Simulation summary

gaseous ZrCl3(OCH2CF3), name: trichloro(2,2,2-trifluoroethoxo)zirconium
functional: ωB97M-V//ωB97X-D3(BJ)
remark: not checked against measurements
vertical ionization energy: 11.68 eV
adiabatic ionization energy (the cation is rearranged): 10.57 eV
vertical electron affinity: 0.56 eV
adiabatic electron affinity: 1.37 eV
anion vertical detachment energy: 2.35 eV

the reaction HCOOH* + F* → HCOO* + HF* on Ir(111)
functional: harmonic transition-state theory on r2SCAN+rVV10//rev-vdW-DF2
remark: the same calculation in rev-vdW-DF2 missed its lab check on barriers
log10 of the backward rate constant in s⁻¹ (300 °C, per site at unit coverages): 7.1

Zr-In compound Zr3In (Pm-3m), DFT-r2SCAN optimised crystal structure
functional: PBEsol + Boltzmann transport with a constant mean free path
remark: the same calculation in r2SCAN missed its lab check
ordinary weak-field Hall coefficient at 295 K (negative if electron-like): 2.90 ×10⁻¹⁰ m³/C

shorted capacitor of polar (Pca21) Hf0.5Zr0.5O2 (001) on W(110) and under Mo(110), 8 cation planes thick, ordered alloy, bcc W and bcc Mo strained to fit the film, abrupt single-domain model, polarization counted from cubic fluorite, polarized toward the top interface
functional: TASK on r2SCAN+rVV10 geometries
remark: the same calculation in HSE06 missed its lab check
electron barrier (interface that the polarization points away from): 1.87 eV
electron barrier (interface that the polarization points toward): 1.74 eV
hole barrier (interface that the polarization points away from): 3.47 eV
hole barrier (interface that the polarization points toward): 3.60 eV